Calculated properties

La10Dy2Al3Sn in P4/mmm was studied in DFT-r2SCAN, where its relative width of the superconducting gap distribution on the Fermi surface (r2SCAN functional) equals 31 %, its clean-limit coherence length equals 12 nm, its clean-limit London penetration depth (r2SCAN) equals 104 nm, its r2SCAN-calculated λ × mean-squared phonon energy equals 111 meV² and its ω_log (r2SCAN) equals 6.5 meV.
Within r²SCAN, of the electrons alone, at long wavelengths, NaAsS₂ in C2/c is found to have a refractive index of 2.545 and a double refraction of 1.039.